r2SCAN+U gives rhombohedral PbBiFeTiO6 (space group R3, No. 146) a maximum longitudinal piezoelectric stress coefficient of 8.14 C m⁻² and a dh of 29.6 pC/N.
r2SCAN gives monoclinic Zr6AsS4 (space group C2/m, No. 12) (wavelength: 633, thickness: 10) a minimum ħω_p over polarizations of 1.98 eV, an intermediate principal plasma energy normalized to the largest of 0.71, a R(633 nm) of 52 %, a −Re(ε)/Im(ε) at a wavelength of 633 nm of 0.06, a L* value of 74 and an a* value of 1.
r2SCAN+rVV10 gives rhombohedral GaAsSe (space group R-3m, No. 166) a mean atomic volume of 24.9 Å3/atom.
r2SCAN gives rhombohedral intermetallic ScZr4Os5(10-10) surface (space group R-3m, No. 166) an electron work function of 3.53 eV.
AMSET without the carriers' screening of phonons (r2SCAN's bands fitted to HSE06's, with spin-orbit coupling) predicts that BaThP2 (space group R-3m) (temperature: 600, bands: hse06, carriers: electrons, doping: 19) has an n-type Seebeck coefficient S (10¹⁹ cm⁻³, 600 K, AMSET) of -341 uV/K, a (S²σ)_max (n-type, T = 600 K, AMSET) of 17.5 μW/(cm K²), a maximum n-type power factor along the best axis at 600 K (AMSET) of 18.0 μW/(cm K²), an AMSET peak σS² along the most favourable axis divided by σS² along the least favourable axis at equal n-type doping and 600 K of 1.0 and a peak n-type ZT at 600 K with an assumed lattice thermal conductivity of 0.63.
r2SCAN+U gives Ca2FeMo3O12 (space group C2/c) a net magnetization of 0.00 μB/atom.
r2SCAN gives tetragonal Li2LuYFe2H12 (space group I-42d, No. 122) a crystal density of 4.71 g cm⁻³, a decomposition energy ΔEd (compound minus competing phases) of 0 meV/atom and an energy of cohesion of 3.25 eV atom⁻¹.
r2SCAN predicts that Zr4BN (space group Imma) has a mean atomic volume of 17.6 Å3/atom.
r2SCAN predicts that tetragonal Mo4TcGeB2(213) surface (space group I4/mcm, No. 140) has a surface energy of 2.54 J/m2.
r2SCAN gives tetragonal CrGe2 (chromium germanide) (space group I4/mmm, No. 139) (spin-restricted) a mean atomic volume of 13.6 Å3/atom.
r2SCAN gives rocksalt MnSe a G-modulus of 41 GPa and an E of 103 GPa.
r2SCAN+U gives tetragonal CuAu2O4 (copper gold oxide) (space group I41/a, No. 88) a G-modulus of 23 GPa and an E of 61 GPa.
HSE06 gives LiGaSi7P2 (space group P3m1) a calculated band-gap energy of 0.12 eV.
r2SCAN gives CoNi6Pd (space group Fm-3m) a mean atomic volume of 11.3 Å3/atom.
r2SCAN gives orthorhombic intermetallic Rb3Na2Hg9 (space group Immm, No. 71) a G-modulus of 6 GPa and an E of 17 GPa.
HSE06 gives tetragonal Cu3Be2B3S8 (space group P-4, No. 81) a calculated band-gap energy of 2.89 eV.